Within HSEsol, orthorhombic ZnVAlO4 (Imma, #74) is found to have a largest local magnetic moment (spin contribution) of 1.651 μ_B.
Within WC, the orthorhombic V4Pd(100) surface (Fmmm, #69) (slab thickness = 10.7 Å) is found to have a density of states within about 0.2 eV of the Fermi energy of 1.268 states/eV per atom.
the orthorhombic Sc3CuO(110) surface (Cmcm, #63) (slab thickness = 12.5 Å) was studied in HISS, where its computed E_gap equals 0.00 eV.
Within r2SCAN, monoclinic BaZnSn2 (C2/c, #15) is found to have an a of 5.059 Å, a b-axis lattice constant of 19.42 Å and a c-axis length of 4.744 Å.
Within PBEsol, W at the Ta position (site 2 of 2) in monoclinic Ta3Mo8 (C2/m, #12) (1 of 9 replaced) is found to have a density of states within about 0.4 eV of the Fermi energy of 0.495 states/eV per atom.
Within BEEF-vdW, MoCu3Se4 (P-43m) is found to have a density of states within about 0.4 eV of the Fermi energy of 0.760 states/eV per atom.
Within PBEsol+DMFT, rhombohedral CoFe (R-3m, #166) is found to have a largest local d moment surviving at long times in the paramagnet of 2.295 μ_B and a largest instantaneous d-shell magnetic moment of 2.607 μ_B.
Within r2SCAN, the hexagonal Ti4GeC2Bi(11-20) surface (P-6m2, #187) (slab thickness = 4.7 Å) is found to have a mean NN distance of 2.213 Å, a film thickness (nucleus to nucleus) of 4.356 Å and a shortest interatomic distance of 1.984 Å.
Ni3In2 (P63/mmc) was studied in HSE06 (remark: doubtful: it includes the strain energy of another functional's geometry), where its formation energy per atom equals -0.16 eV per atom.
Co2Mn3O8 (C2/m) was studied in HISS, where its computed largest gap near E_F equals 3.373 eV, its computed HOMO-LUMO gap equals 3.373 eV and its largest local magnetic moment (spin contribution) equals 2.755 μ_B.
Within rev-vdW-DF2, a 2D form of hexagonal NbTe2 (P63/mmc, #194) (2-layer) (remark: doubtful) is found to have a workfunction of 5.39 eV.
Within r2SCAN, a neutral vacant Re site in monoclinic Sr2CoReO6 (P21/c, #14) (40 atoms per supercell) (remark: not the ground state) is found to have a largest local magnetic moment (spin contribution) of 2.857 μ_B.
Within r2SCAN-L, the rhombohedral Ru6Pt(11-20) surface (R-3m, #166) (slab thickness = 4.0 Å) (remark: doubtful) is found to have a density of states within about 0.2 eV of the Fermi energy of 1.333 states/eV per atom.
orthorhombic KLiSeO4 (Imm2, #44) was studied in r2SCAN, where its mean atomic volume equals 18.4 Å³ per atom.
Neutral antisite Rh on the Zr sublattice in trigonal Zr3IrRhAuZn3 (P3, #143) (27 atoms per supercell) was studied in HSEsol, where its density of states within about 0.4 eV of the Fermi energy equals 0.467 states/eV per atom.
Within SevenNet-0 (machine-learned potential), MoWPt6Cu4 (I4/mmm) is found to have a VRH shear modulus G of 54.59 GPa, a VRH-averaged elastic modulus E of 151.8 GPa, a highest zone-center phonon frequency of the computed cell of 192.8 cm^-1, a ΔH_mix relative to MoPt3Cu2 (P4/mmm) and WPt3Cu2 (P4/mmm) of 4.945 meV/atom, an isotropic Poisson ratio (VRH) of 0.390 and a polycrystalline longitudinal sound velocity of 4.313 km/s.
Within LDA, hexagonal BaNi3Zn2 (P6/mmm, #191) is found to have a density of states within about 0.4 eV of the Fermi energy of 0.526 states/eV per atom.
the hexagonal Ti4SiC2S(11-20) surface (P-6m2, #187) (slab thickness = 7.7 Å) was studied in HSE06, where its computed E_gap equals 0.00 eV.
the tetragonal Ba2CrO3F(100) surface (P4/nmm, #129) (slab thickness = 3.9 Å) was studied in PBEsol, where its valence band maximum below the vacuum level equals 1.84 eV.
Within LDA, monoclinic InGaAl2BSb5 (Cm, #8) (remark: doubtful: it includes the strain energy of another functional's geometry) is found to have a ΔH_mix relative to InGaAl3Sb5 (Cm) and InGaB3Sb5 (Cm) of 34.58 meV/atom.
Within r2SCAN, neutral antisite Nb on the Hf sublattice (site 1 of 3) in trigonal Hf3NbC2Si2 (P3m1, #156) (32 atoms per supercell) is found to have an average outward movement of the atoms coordinating the defect site of -0.001 Å and a maximum change in position of a host atom of 0.124 Å.
cubic Ti6PtSn (Pm-3, #200) was studied in HSE06, where its density of states within about 0.4 eV of the Fermi energy equals 0.588 states/eV per atom.
Within HSE06, the hexagonal Co5Al(10-10) surface (P-62m, #189) (slab thickness = 11.2 Å) (remark: doubtful: the cells may be in different spin or electronic states, so their differences needn't come from the stated change) is found to have a density of states within about 0.2 eV of the Fermi energy of 0.202 states/eV per atom, a spin polarization P close to the Fermi level of 14.79 % and a largest local magnetic moment (spin contribution) of 2.019 μ_B.
Within r2SCAN, monoclinic ordered Mg2.5Zn0.5In (C2/m, #12) is found to have a density of states within about 0.4 eV of the Fermi energy of 0.361 states/eV per atom.